Computed values

1. a-In-Ga-O (cation ratio In:Ga = 1:2), O atom (bonded to 1 In and 2 Ga at 1.86 to 2.11 Å), defect-free, quenched sample 6: LAK on r2SCAN geometries (remark: such values missed their lab check; a learned potential made the glass) quadrupole coupling C_Q of ¹⁷O 5.14 MHz
2. amorphous In-Ga-Zn oxide (In:Ga:Zn = 1:1:4), O atom (bonded to 1 Ga and 3 Zn at 1.84 to 2.48 Å), defect-free, quenched sample 6: r2SCAN with semicore states (remark: such values missed their lab check; a learned potential made the glass; the sign means little, as η is near 1) quadrupole coupling C_Q of ¹⁷O 3.35 MHz
3. a-In-Ga-O (cation ratio In:Ga = 1:1), O atom (bonded to 1 In and 2 Ga; to 2 In and 2 Ga without the defect; 3.15 Å from the defect) at interstitial H (charge +1; as a hydroxyl; nearest metals Ga at 2.3 Å, Ga at 2.5 Å, In at 2.7 Å, In at 2.8 Å and Ga at 3.3 Å): LAK on r2SCAN geometries (remark: such values missed their lab check; a learned potential made the glass; includes a lasting rearrangement of the glass) quadrupole coupling C_Q of ¹⁷O -4.82 MHz
4. amorphous In-Ga-Zn oxide (In:Ga:Zn = 1:3:6), O atom (bonded to 1 Ga and 3 Zn; 3.89 Å from the defect) at an O vacancy with one H 2.5 Å away (charge -1; as H on metal; the missing O was bonded to 1 Ga and 2 Zn; the metals nearest to the vacant site are Zn at 1.3 Å, Ga at 1.7 Å, Ga at 2.8 Å, Zn at 2.9 Å and Zn at 3.4 Å): LAK on r2SCAN geometries (remark: such values missed their lab check; a learned potential made the glass; metals trap two of the electrons, and in HSE06 such forms are almost never as stable as charge +1) quadrupole coupling C_Q of ¹⁷O 2.92 MHz
5. non-crystalline In–Ga–Zn oxide with [In]:[Ga]:[Zn] = 3:2:1, O atom (bonded to 1 Ga and 2 Zn; 3.37 Å from the defect) at an O vacancy (charge +2; the missing O was bonded to 2 In, 1 Ga and 1 Zn; nearest metals In at 2.4 Å, In at 2.5 Å, Ga at 2.6 Å, Zn at 2.9 Å and Zn at 3.0 Å): HSE06 on r2SCAN geometries (remark: such values missed their lab check; a learned potential made the glass) quadrupole coupling C_Q of ¹⁷O 5.33 MHz
6. a-In-Zn-O (cation ratio In:Zn = 2:1), O atom (bonded to 3 In; 2.91 Å from the defect) at an O vacancy with one H 3.1 Å away (charge -1; as H on metal; the missing O was bonded to 3 In; the metals nearest to the vacant site are In at 1.5 Å, In at 2.1 Å, In at 2.4 Å, Zn at 2.4 Å and In at 3.6 Å): HSE06 on r2SCAN geometries (remark: such values missed their lab check; a learned potential made the glass; it may ionize in a larger cell; metals trap two of the electrons, and in HSE06 such forms are almost never as stable as charge +1; includes a lasting rearrangement of the glass) quadrupole coupling C_Q of ¹⁷O 5.70 MHz
7. amorphous In-Zn oxide (In:Zn = 1:2), O atom (bonded to 1 In and 3 Zn; 3.70 Å from the defect) at interstitial H (charge +1; as a hydroxyl; nearest metals Zn at 2.2 Å, In at 2.5 Å, In at 2.7 Å, Zn at 2.8 Å and Zn at 2.9 Å): HSE06 on r2SCAN geometries (remark: such values missed their lab check; a learned potential made the glass) quadrupole coupling C_Q of ¹⁷O 3.77 MHz
8. non-crystalline In–Ga–Zn oxide with [In]:[Ga]:[Zn] = 10:1:1, O atom (bonded to 3 In and 1 Zn at 2.02 to 2.25 Å), defect-free, quenched sample 5: r2SCAN with semicore states (remark: such values missed their lab check; a learned potential made the glass; the sign means little, as η is near 1) quadrupole coupling C_Q of ¹⁷O 2.11 MHz
9. a-Ga-Zn-O (cation ratio Ga:Zn = 2:1), O atom (bonded to 2 Ga and 1 Zn at 1.84 to 2.07 Å), defect-free, quenched sample 8: LAK on r2SCAN geometries (remark: such values missed their lab check; a learned potential made the glass; the sign means little, as η is near 1) quadrupole coupling C_Q of ¹⁷O -4.64 MHz
10. a-In-Ga-O (cation ratio In:Ga = 1:5), O atom (bonded to 3 Ga; 3.02 Å from the defect) at an O vacancy holding one H (charge -1; as H on metal; the missing O was bonded to 3 Ga; nearest metals Ga at 1.9 Å, Ga at 2.1 Å, Ga at 2.2 Å, Ga at 3.2 Å and Ga at 3.3 Å): HSE06 on r2SCAN geometries (remark: such values missed their lab check; a learned potential made the glass; metals trap two of the electrons, and in HSE06 such forms are almost never as stable as charge +1) quadrupole coupling C_Q of ¹⁷O 5.04 MHz
11. non-crystalline In–Ga–Zn oxide with [In]:[Ga]:[Zn] = 1:4:1, O atom (bonded to 2 Ga and 2 Zn; 2.46 Å from the defect) at an O vacancy holding two H (charge 0; as two H on metals; the missing O was bonded to 3 Ga and 1 Zn; nearest metals Ga at 1.7 Å, Ga at 2.0 Å, Ga at 2.4 Å, Zn at 2.7 Å and Ga at 3.5 Å): HSE06 on r2SCAN geometries (remark: such values missed their lab check; a learned potential made the glass) quadrupole coupling C_Q of ¹⁷O -3.18 MHz
12. a-Ga-Zn-O (cation ratio Ga:Zn = 1:5), O atom (bonded to 1 Ga and 2 Zn; 2.85 Å from the defect) at an O vacancy holding two H (charge 0; as two H on metals; the missing O was bonded to 1 Ga and 3 Zn; nearest metals Ga at 1.6 Å, Zn at 2.1 Å, Zn at 2.2 Å, Zn at 3.0 Å and Zn at 3.5 Å): HSE06 on r2SCAN geometries (remark: such values missed their lab check; a learned potential made the glass; includes a lasting rearrangement of the glass) quadrupole coupling C_Q of ¹⁷O 4.85 MHz
13. non-crystalline In–Ga–Zn oxide with [In]:[Ga]:[Zn] = 2:1:2, O atom (bonded to 1 In, 1 Ga and 1 Zn; 3.16 Å from the defect) at an O vacancy holding one H (charge -1; as H on metal; the missing O was bonded to 2 In and 2 Zn; nearest metals In at 2.0 Å, Zn at 2.0 Å, In at 2.1 Å, Zn at 2.3 Å and Ga at 3.4 Å): DFT-r2SCAN (remark: such values missed their lab check; a learned potential made the glass; it may ionize in a larger cell; metals trap two of the electrons, and in HSE06 such forms are almost never as stable as charge +1) quadrupole coupling C_Q of ¹⁷O 4.88 MHz, field-gradient asymmetry η 0.08
14. amorphous Ga2O3 (a-Ga2O3), O atom (bonded to 3 Ga at 1.88 to 1.94 Å) (the lower in coupling of 2 such), defect-free, quenched sample 7: LAK on r2SCAN geometries (remark: such values missed their lab check; a learned potential made the glass) quadrupole coupling C_Q of ¹⁷O 5.75 MHz
15. a-In-Ga-O (cation ratio In:Ga = 3:1), O atom (bonded to 2 In and 1 Ga at 1.82 to 2.12 Å), defect-free, quenched sample 6: r2SCAN with semicore states (remark: such values missed their lab check; a learned potential made the glass) quadrupole coupling C_Q of ¹⁷O 2.77 MHz
16. non-crystalline In–Ga–Zn oxide with [In]:[Ga]:[Zn] = 1:3:2, O atom (bonded to 3 Ga; 1.78 Å from the defect) at an O vacancy (charge +2; the missing O was bonded to 3 Ga; nearest metals Ga at 1.9 Å, Ga at 2.1 Å, Ga at 2.4 Å, Ga at 3.3 Å and Ga at 3.3 Å): LAK on r2SCAN geometries (remark: such values missed their lab check; a learned potential made the glass; includes a lasting rearrangement of the glass) quadrupole coupling C_Q of ¹⁷O 5.68 MHz
17. a-In-Ga-O (cation ratio In:Ga = 2:1), O atom (bonded to 2 In and 1 Ga; 2.54 Å from the defect) at an O vacancy holding two H (charge 0; as two H on metals; the missing O was bonded to 2 In and 2 Ga; nearest metals Ga at 2.0 Å, Ga at 2.0 Å, In at 2.6 Å, In at 2.6 Å and Ga at 3.5 Å): DFT-r2SCAN (remark: such values missed their lab check; a learned potential made the glass) quadrupole coupling C_Q of ¹⁷O 4.79 MHz, field-gradient asymmetry η 0.47
18. a-In-Zn-O (cation ratio In:Zn = 1:3), O atom (bonded to 2 In and 2 Zn; 3.34 Å from the defect) at interstitial H (charge +1; as a hydroxyl; nearest metals Zn at 2.4 Å, In at 2.5 Å, Zn at 2.5 Å, In at 2.6 Å and Zn at 3.0 Å): LAK on r2SCAN geometries (remark: such values missed their lab check; a learned potential made the glass) quadrupole coupling C_Q of ¹⁷O 1.22 MHz
19. a-In-Zn-O (cation ratio In:Zn = 5:1), O atom (bonded to 3 In and 1 Zn; 3.49 Å from the defect) at interstitial H (charge -1; as H on metal; nearest metals In at 1.8 Å, In at 1.9 Å, In at 3.0 Å, In at 3.5 Å and Zn at 3.6 Å): DFT-r2SCAN (remark: such values missed their lab check; a learned potential made the glass; usually not the lowest form at this charge) quadrupole coupling C_Q of ¹⁷O 2.52 MHz, field-gradient asymmetry η 0.85
20. non-crystalline In–Ga–Zn oxide with [In]:[Ga]:[Zn] = 1:1:2, O atom (bonded to 2 In and 2 Zn; 2.73 Å from the defect) at interstitial H (charge -1; as H on metal; nearest metals Zn at 1.7 Å, Zn at 1.8 Å, Zn at 2.8 Å, Zn at 3.0 Å and In at 3.0 Å): HSE06 on r2SCAN geometries (remark: such values missed their lab check; a learned potential made the glass; usually not the lowest form at this charge) quadrupole coupling C_Q of ¹⁷O -2.42 MHz
21. non-crystalline In–Ga–Zn oxide with [In]:[Ga]:[Zn] = 2:3:1, O atom (bonded to 2 In and 2 Ga; 2.45 Å from the defect) at an O vacancy holding two H (charge +2; as one H on metal and a hydroxyl; the missing O was bonded to 2 In and 2 Ga; nearest metals Ga at 1.9 Å, Ga at 2.4 Å, In at 2.5 Å, In at 3.0 Å and In at 3.4 Å): LAK on r2SCAN geometries (remark: such values missed their lab check; a learned potential made the glass) quadrupole coupling C_Q of ¹⁷O 3.37 MHz
22. non-crystalline In–Ga–Zn oxide with [In]:[Ga]:[Zn] = 2:1:3, O atom (bonded to 1 In and 2 Zn; 3.63 Å from the defect) at an O vacancy holding one H (charge +1; as H on metal; the missing O was bonded to 4 In; nearest metals In at 2.1 Å, In at 2.2 Å, In at 2.4 Å, In at 2.7 Å and Zn at 3.0 Å): DFT-r2SCAN (remark: such values missed their lab check; a learned potential made the glass) quadrupole coupling C_Q of ¹⁷O 5.32 MHz, field-gradient asymmetry η 0.83
23. a-In-Zn-O (cation ratio In:Zn = 1:1), O atom (bonded to 2 In and 2 Zn; 3.95 Å from the defect) at interstitial H (charge -1; as H on metal; nearest metals Zn at 1.7 Å, In at 1.9 Å, Zn at 2.9 Å, Zn at 3.3 Å and Zn at 3.4 Å): LAK on r2SCAN geometries (remark: such values missed their lab check; a learned potential made the glass; usually not the lowest form at this charge; includes a lasting rearrangement of the glass) quadrupole coupling C_Q of ¹⁷O 1.16 MHz
24. a-Ga-Zn-O (cation ratio Ga:Zn = 1:2), O atom (bonded to 1 Ga and 2 Zn at 1.86 to 1.94 Å), defect-free, quenched sample 7: r2SCAN with semicore states (remark: such values missed their lab check; a learned potential made the glass) quadrupole coupling C_Q of ¹⁷O 4.98 MHz
25. non-crystalline In–Ga–Zn oxide with [In]:[Ga]:[Zn] = 3:1:1, O atom (bonded to 3 In and 1 Zn; 3.61 Å from the defect) at an O vacancy holding one H (charge +1; as H on metal; the missing O was bonded to 2 In, 1 Ga and 1 Zn; nearest metals Ga at 1.8 Å, Zn at 2.3 Å, In at 2.6 Å, In at 2.9 Å and In at 3.1 Å): DFT-r2SCAN (remark: such values missed their lab check; a learned potential made the glass) quadrupole coupling C_Q of ¹⁷O 2.27 MHz, field-gradient asymmetry η 0.69
26. a-Ga-Zn-O (cation ratio Ga:Zn = 5:1), O atom (bonded to 2 Ga and 1 Zn; 3.37 Å from the defect) at interstitial H (charge +1; as a hydroxyl; nearest metals Ga at 2.4 Å, Ga at 2.4 Å, Ga at 2.8 Å, Zn at 2.9 Å and Ga at 3.0 Å): DFT-r2SCAN (remark: such values missed their lab check; a learned potential made the glass) quadrupole coupling C_Q of ¹⁷O 5.16 MHz, field-gradient asymmetry η 0.44
27. non-crystalline In–Ga–Zn oxide with [In]:[Ga]:[Zn] = 4:1:1, O atom (bonded to 3 In; 2.99 Å from the defect) at an O vacancy holding one H (charge +1; as H on metal; the missing O was bonded to 3 In; nearest metals In at 2.1 Å, In at 2.3 Å, In at 2.5 Å, In at 3.1 Å and In at 3.2 Å): DFT-r2SCAN (remark: such values missed their lab check; a learned potential made the glass) quadrupole coupling C_Q of ¹⁷O 4.32 MHz, field-gradient asymmetry η 0.13
28. a-In-Zn-O (cation ratio In:Zn = 1:5), O atom (bonded to 1 In and 3 Zn at 1.95 to 2.11 Å), defect-free, quenched sample 6: r2SCAN with semicore states (remark: such values missed their lab check; a learned potential made the glass) quadrupole coupling C_Q of ¹⁷O -2.71 MHz
29. non-crystalline In–Ga–Zn oxide with [In]:[Ga]:[Zn] = 3:1:2, O atom (bonded to 1 In, 1 Ga and 2 Zn; 3.45 Å from the defect) at an O vacancy with one H 2.3 Å away (charge -1; as H on metal; the missing O was bonded to 3 In and 1 Ga; the metals nearest to the vacant site are Ga at 1.8 Å, In at 2.1 Å, In at 2.3 Å, In at 2.7 Å and Zn at 3.0 Å): LAK on r2SCAN geometries (remark: such values missed their lab check; a learned potential made the glass; the structure isn't a minimum in HSE06; it may ionize in a larger cell; metals trap two of the electrons, and in HSE06 such forms are almost never as stable as charge +1) quadrupole coupling C_Q of ¹⁷O -2.36 MHz
30. non-crystalline In–Ga–Zn oxide with [In]:[Ga]:[Zn] = 5:1:6, O atom (bonded to 2 In and 1 Ga; 1.60 Å from the defect) at interstitial H (charge +1; as a hydroxyl; nearest metals Zn at 2.4 Å, Zn at 2.4 Å, In at 2.6 Å, Ga at 2.7 Å and In at 2.9 Å): HSE06 on r2SCAN geometries (remark: such values missed their lab check; a learned potential made the glass) quadrupole coupling C_Q of ¹⁷O 3.13 MHz
31. non-crystalline In–Ga–Zn oxide with [In]:[Ga]:[Zn] = 4:2:3, O atom (bonded to 3 In and 1 Zn; 3.48 Å from the defect) at an O vacancy (charge 0; the missing O was bonded to 2 In and 2 Zn; nearest metals Zn at 1.8 Å, In at 1.9 Å, Zn at 2.1 Å, In at 2.4 Å and Ga at 3.4 Å): DFT-r2SCAN (remark: such values missed their lab check; a learned potential made the glass; the sign means little, as η is near 1) quadrupole coupling C_Q of ¹⁷O 2.47 MHz, field-gradient asymmetry η 0.96
32. non-crystalline In–Ga–Zn oxide with [In]:[Ga]:[Zn] = 1:2:1, O atom (bonded to 1 Ga and 3 Zn at 1.91 to 2.08 Å), defect-free, quenched sample 5: LAK on r2SCAN geometries (remark: such values missed their lab check; a learned potential made the glass) quadrupole coupling C_Q of ¹⁷O 1.27 MHz